According to DFT-PBEsol, an N vacancy in a stack of monoclinic ZrO2(010) between TiN(001) electrodes with 5.5 more O per nm² (site in the electrode's interface layer (interface 1), CN(Ti) = 5, 9.2×10¹³ cm⁻²) (remark: one site in one model; the defect moves or rebonds away from this site; includes a wider rearrangement of the stack; not checked against measurements) has an E_f at the electrode's EF (N₂ molecule reference) of -0.92 eV.

According to DFT-HSE06, O interstitial in a TiN(001)/amorphous Ta₂O₅/TiN(001) stack (1.9 Å from the outermost atomic plane of the electrode at interface 2, 8.6×10¹³ cm⁻²) (remark: one site in one model; not checked against measurements) has an E_f at the electrode's EF (O₂ molecule reference) of -2.77 eV.

According to DFT-HSE06, C on O's site in a stack of amorphous SiO2 between TaN(001) electrodes with 4.0 more O per nm² (2.3 Å from the electrode's outer plane at interface 1, at a site bonded to 1 Si + 1 Ta, 8.0×10¹³ per cm²) (remark: one site in one model; not checked against measurements) has an energy to form the defect with electrons exchanged at the electrode Fermi level and atoms with graphite and free O₂ molecules of 6.20 eV.

At the DFT-r2SCAN level, a C vacancy in a stack of monoclinic HfO2(001) between Ti3AlC(001) electrodes (in the electrode, 2.0 Å from interface 1, coordinated by 6 Ti, 7.5×10¹³ cm⁻²) (remark: one site in one model; not checked against measurements) shows a formation energy at the electrode's Fermi level (against graphite) of 2.12 eV.

According to LAK, interstitial hydrogen in a stack of amorphous HfO₂ sandwiched between Ru(0001) electrodes (1.1 Å from the outermost atomic plane of the electrode at interface 1, 10.5×10¹³ cm⁻²) (remark: one site in one model; not checked against measurements) has an E_f at the electrode's EF (H₂ molecule reference) of -0.35 eV.

At the DFT-HSE06 level, N-for-O substitution in the TiN(001)/a-Al₂O₃/TiN(001) stack (site in the amorphous Al₂O₃ film with 3 Al bonds, 8.1 Å from the electrode's outermost plane at interface 1, 8.6×10¹³ cm⁻²) (remark: one site in one model; includes a wider rearrangement of the stack; not checked against measurements) shows a formation energy with EF at the electrode Fermi level, relative to N₂ and O₂ molecules of 2.40 eV.

At the DFT-PBEsol level, the La_Ta substitution in the TaN(001)/amorphous Al₂O₃/TaN(001) sandwich containing 4.8 extra O per nm² (0.8 Å from the terminating plane of the electrode at interface 1, local bonding 5 N + 1 O, density per area 8.0×10¹³ cm⁻²) (remark: one site in one model; includes a wider rearrangement of the stack; not checked against measurements) shows a formation energy at the electrode's Fermi level (against double hcp La and bcc Ta) of -1.32 eV.

According to DFT-HSE06, O interstitial in a TaN(001)/amorphous HfO₂/TaN(001) stack (2.1 Å from the outermost atomic plane of the electrode at interface 1, 8.0×10¹³ cm⁻²) (remark: one site in one model; not checked against measurements) has an E_f at the electrode's EF (O₂ molecule reference) of -5.04 eV.

According to DFT-HSE06, a W vacancy in a stack of orthorhombic Hf0.5Zr0.5O2 between W(001) electrodes (electrode termination layer at interface 1, bonded to 2 Hf and 8 W atoms, sheet density 7.5×10¹³/cm²) (remark: one site in one model; the defect moves or rebonds away from this site; a hybrid's energy for a metal is a doubtful reference; not checked against measurements) has a formation energy at the electrode's Fermi level (against bcc W) of 0.76 eV.

At the DFT-r2SCAN level, O on N's site in a stack of monoclinic HfO2(010) between TiN(001) electrodes with 7.5 more O per nm² (site in the electrode's interface layer (interface 1), CN(Ti) = 5, 9.4×10¹³ cm⁻²) (remark: one site in one model; not checked against measurements) shows a formation energy with EF at the electrode Fermi level, relative to O₂ and N₂ molecules of -2.90 eV.

According to DFT-r2SCAN, Al on Ti's site in a stack of amorphous HfO2 and amorphous SiO2 between TiN(001) electrodes with 1.7 more O per nm² (in the electrode's outer plane at interface 1 (with the amorphous HfO2), at a site bonded to 5 N + 1 O, 8.6×10¹³ per cm²) (remark: one site in one model; not checked against measurements) has an E_form at the electrode's EF, chemical potentials from fcc Al and hcp Ti of 1.44 eV.

At the DFT-PBEsol level, platinum-electrode stack, Pt(111)/a-Al₂O₃/Pt(111), with one oxygen vacancy (2.3 Å from the terminating plane of the electrode at interface 1, local bonding 2 Al + 1 Pt, density per area 9.9×10¹³ cm⁻²) (remark: one site in one model; only metastable here; not checked against measurements) shows an E_f at the electrode's EF (O₂ molecule reference) of 3.68 eV, a reaction energy for O scavenging from this site by the electrode, interstitial incorporation in its interior (negative = exothermic) of 4.75 eV and an E(O moved to nearer interface) − E(O at this site) of 2.71 eV.

According to DFT-r2SCAN, interstitial O in a stack of monoclinic HfO2(010) between Mo(110) electrodes with 5.6 more O per nm² (interface 1, 3.8 Å between the defect and the outermost electrode plane, in m-phase HfO₂, 9.4·10¹³ cm⁻²) (remark: one site in one model; the defect moves or rebonds away from this site; only one void was searched; not checked against measurements) has an E_f at the electrode's EF (O₂ molecule reference) of -3.90 eV.

At the LAK level, substitutional C at the O site in amorphous Al₂O₃ between two Mo(110) electrodes (electrode termination layer at interface 1, bonded to 1 Al and 3 Mo atoms, sheet density 8.9×10¹³/cm²) (remark: one site in one model; the defect moves or rebonds away from this site; not checked against measurements) shows an energy to form the defect with electrons exchanged at the electrode Fermi level and atoms with graphite and free O₂ molecules of 4.98 eV.

According to DFT-PBEsol, substitutional F at the O site in amorphous HfO₂ between two W(110) electrodes (2.1 Å from the terminating plane of the electrode at interface 1, local bonding 1 Hf + 3 W, density per area 8.8×10¹³ cm⁻²) (remark: one site in one model; the defect moves or rebonds away from this site; not checked against measurements) has a formation energy with EF at the electrode Fermi level, relative to F₂ and O₂ molecules of 0.32 eV.

At the DFT-r2SCAN level, oxygen interstitial in an amorphous SiO₂ capacitor stack with TiN(001) electrodes and 1.7 additional O atoms per nm² (2.0 Å from the outermost atomic plane of the electrode at interface 1, 8.6×10¹³ cm⁻²) (remark: one site in one model; not checked against measurements) shows an E_f at the electrode's EF (O₂ molecule reference) of -3.95 eV.

According to DFT-r2SCAN, La on Si's site in a stack of amorphous SiO2 between Mo(110) electrodes with 1.8 more O per nm² (7.2 Å from the electrode's outer plane at interface 1, in the amorphous SiO2, at a site bonded to 4 O, 8.9×10¹³ per cm²) (remark: one site in one model; includes a wider rearrangement of the stack; not checked against measurements) has a formation energy at the electrode's Fermi level (against double hcp La and Si) of -1.31 eV.

At the DFT-r2SCAN level, interstitial H in a stack of orthorhombic Hf0.5Zr0.5O2 between TiN(111) electrodes (8.0 Å from the electrode's outer plane at interface 1, in the orthorhombic Hf0.5Zr0.5O2, 6.3×10¹³ per cm²) (remark: one site in one model; includes a wider rearrangement of the stack; far spins add noise; only one void was searched; not checked against measurements) shows an E_f at the electrode's EF (H₂ molecule reference) of 0.36 eV.

At the DFT-r2SCAN level, an O vacancy in a stack of amorphous ZrO2 between Pt(111) electrodes (5.9 Å from the electrode's outer plane at interface 1, in the amorphous ZrO2, at a site bonded to 3 Zr, 9.9×10¹³ per cm²) (remark: one site in one model; the defect moves or rebonds away from this site; includes another atom's leaving its site; only metastable here; includes a wider rearrangement of the stack; a lone defect's would differ; not checked against measurements) shows an E_f at the electrode's EF (O₂ molecule reference) of 2.77 eV, a reaction energy for O scavenging from this site by the electrode, interstitial incorporation in its interior (negative = exothermic) of 3.67 eV and an E(O moved to nearer interface) − E(O at this site) of 1.25 eV.

According to DFT-r2SCAN, interstitial H in a stack of amorphous HfO2 between Pt(111) electrodes (8.9 Å from the electrode's outer plane at interface 1, in the amorphous HfO2, 9.9×10¹³ per cm²) (remark: one site in one model; includes a wider rearrangement of the stack; only one void was searched; not checked against measurements) has an E_f at the electrode's EF (H₂ molecule reference) of -0.69 eV.

According to DFT-r2SCAN, an O vacancy in an m-HfO₂(001) stack contacted on both sides by TaC(001) electrodes (2.1 Å from the terminating plane of the electrode at interface 1, local bonding 2 Hf + 1 Ta, density per area 7.5×10¹³ cm⁻²) (remark: one site in one model; includes another atom's leaving its site; not checked against measurements) has an E_f at the electrode's EF (O₂ molecule reference) of 5.14 eV, a reaction energy for O scavenging from this site by the electrode, interstitial incorporation in its interior (negative = exothermic) of 6.35 eV, an energy to transfer this site's O onto an already vacant C site of the electrode (negative if energetically favourable) of 2.31 eV and an E(O moved to nearer interface) − E(O at this site) of 1.14 eV.

At the DFT-HSE06 level, F_i in the Ru(0001)/a-SiO₂/Ru(0001) stack with 1.1 excess O per nm² (1.7 Å from the outermost atomic plane of the electrode at interface 1, 10.5×10¹³ cm⁻²) (remark: one site in one model; run without spin; not checked against measurements) shows an E_f at the electrode's EF (F₂ molecule reference) of -3.18 eV.

According to DFT-r2SCAN, substitutional Al on the W site in the W(110)/amorphous Al₂O₃/W(110) stack with 6.2 extra O atoms per nm² (electrode termination layer at interface 1, bonded to 2 O and 6 W atoms, sheet density 8.8×10¹³/cm²) (remark: one site in one model; includes a wider rearrangement of the stack; not checked against measurements) has a formation energy at the electrode's Fermi level (against fcc Al and bcc W) of -0.80 eV.